Simulation summary

We ran r²SCAN+rVV10 on InZrSb (P4/nmm) and found that its electronic density of states N(EF) with SO coupling is 0.41 per eV per atom. When Zr₂GaTe₄ (C2/m) is calculated with r²SCAN+rVV10, the electronic density of states N(EF) with SO coupling is 0.39 per eV per atom. We ran r2SCAN meta-GGA on Mo₅Ta (P4/mmm) and found that its electronic density of states N(EF) with SO coupling is 0.50 per eV per atom. We ran r2SCAN meta-GGA on Ir₂NiFe (C2/m) and found that its electronic density of states N(EF) with SO coupling is 0.91 per eV per atom and its E_coh with spin-orbit coupling is 5.58 eV atom⁻¹. We ran r2SCAN meta-GGA on Ga₂ZnAuY (I4̄m2) and found that its electronic density of states N(EF) with SO coupling is 0.33 per eV per atom. We ran r2SCAN meta-GGA on Al₃Pt₄MgSr₂ (P4̄m2) and found that its electronic density of states N(EF) with SO coupling is 0.43 per eV per atom. We ran r2SCAN meta-GGA on RhPtSr₂N₂ (Pmmm) and found that its electronic density of states N(EF) with SO coupling is 0.30 per eV per atom. We ran r2SCAN meta-GGA on Zn₃Pt₂Zr (P6/mmm) and found that its electronic density of states N(EF) with SO coupling is 0.53 per eV per atom and its E_coh with spin-orbit coupling is 4.06 eV atom⁻¹. We ran r2SCAN meta-GGA on SnPtU (P6̄2m) and found that its electronic density of states N(EF) with SO coupling is 0.70 per eV per atom. When Zn₂Pd₃Hf₂ (C2/m) is calculated with r2SCAN meta-GGA, the electronic density of states N(EF) with SO coupling is 0.40 per eV per atom. When Ta₃TiC₂As₂ (P3m1) is calculated with r2SCAN meta-GGA, the electronic density of states N(EF) with SO coupling is 0.25 per eV per atom. We ran r2SCAN meta-GGA on Sn₄ZnNi₃La₂ (P4̄m2) and found that its electronic density of states N(EF) with SO coupling is 0.46 per eV per atom. We ran r²SCAN+rVV10 on Bi₄SnY₅ (I4/m) and found that its electronic density of states N(EF) with SO coupling is 0.24 per eV per atom. When Au₄Rb₁₀Se (R3̄m) is calculated with r2SCAN meta-GGA, the electronic density of states N(EF) with SO coupling is 0.64 per eV per atom. We ran r2SCAN meta-GGA on NiIr3Si2 (Pmc21) and found that its electronic density of states N(EF) with SO coupling is 0.54 per eV per atom and its E_coh with spin-orbit coupling is 5.98 eV atom⁻¹. We ran r2SCAN meta-GGA on Cr₄W₃V₂ (P3̄m1) and found that its electronic density of states N(EF) with SO coupling is 0.48 per eV per atom and its E_coh with spin-orbit coupling is 5.04 eV atom⁻¹.